Simulation summary

ZrTiRu4Sn2 (space group P4/mmm), temperature: 300 by Boltzmann equation in r2SCAN+rVV10 → average phonon broadening relative to mode frequency at 300 K from the BTE with the r2SCAN functional 0.26 %, fraction of the phonon thermal conductivity carried by interband tunneling at 300 K (r2SCAN BTE) 0.86 %
tetragonal CuAlSi$_2$As$_4$ (space group I$\bar{4}$, no. 82) by DFT (r2SCAN) → modulus of elasticity in shear 50 GPa, Young's modulus E 125 GPa
Pb2ThZrO6 (space group Pmma) by hybrid DFT (HSE06) → net magnetization 0.00 Bohr magnetons per atom
rhombohedral Ni$_4$Be$_3$Si$_2$ (space group R$\bar{3}$m, no. 166) by phonons alone in r2SCAN, at 300 K → mean free path of conduction electrons at 300 K with the r2SCAN meta-GGA 13.0 nm